Compound; Space group; Case; Theory; Remark; Surface energy [J/m²]
LiGeTe2(012) slab; P-1, triclinic; -; r²SCAN+rVV10; perhaps lowered by a distortion; 0.46
Ti5TaN6; C2/m; (10-1) surface; r2SCAN; -; 1.47
Zr4SiAs; Pmc21; (011) surface; r2SCAN; -; 1.67
TiNbC2(31-1) slab; C2/m, monoclinic; -; r2SCAN; -; 1.63
Zr4PtAl(103) slab; I422, tetragonal; -; r2SCAN; -; 1.89
Hg7Cd24AuTe32(100) slab; P-42m, tetragonal; -; r²SCAN+rVV10; -; 0.48
Zn3BeSe4(110) slab; I-42m, tetragonal; -; r²SCAN+rVV10; -; 0.59
PdCd3(101) slab; I4/mmm, tetragonal; -; r2SCAN; perhaps lowered by a distortion; 0.89
Bi2TiO5(010) slab; Cmc21, orthorhombic; -; PBEsol; -; 0.69
La4Cu3Si(10-1) slab; Pm, monoclinic; -; r2SCAN; -; 0.89
A15 Nb3Au(321) slab; -; -; r²SCAN+rVV10; -; 2.66
Mn3TeO6; R-3; (01-12) surface; r²SCAN+U; -; 1.00
TiW(100) slab; Fd-3m, cubic; -; r2SCAN; -; 2.67
Cu2ZnGeTeS3(001) slab; Cm, monoclinic; -; r²SCAN+rVV10; may be polar; 1.02
Ta3SiC; Cmcm; (130) surface; r2SCAN; -; 1.89
Co3Pb5Ge(001) slab; C2/m, monoclinic; -; r2SCAN; -; 0.58
KTe2F9(01-1) slab; P-1, triclinic; -; r²SCAN+rVV10; -; 0.21
Ag2HgGeSe3S(010) slab; Pmn21, orthorhombic; -; r²SCAN+rVV10; -; 0.27
YRu2SiC(001) slab; Cmcm, orthorhombic; -; r²SCAN+rVV10; -; 2.52
ordered Sn0.125Si0.875(211) slab; P-43m, cubic; -; r2SCAN; -; 1.34
Zr2IrAl3(20-21) slab; P63/mmc, hexagonal; -; r2SCAN; -; 1.84
ZrSnO3; Amm2; (011) surface; r²SCAN+rVV10; perhaps lowered by a distortion; 0.78
Mn2NbS6; C2/m; (20-1) surface; r²SCAN+rVV10; -; 0.17
BaMg8Hg15Cd8S32; I-4; (114) surface; r2SCAN; -; 0.34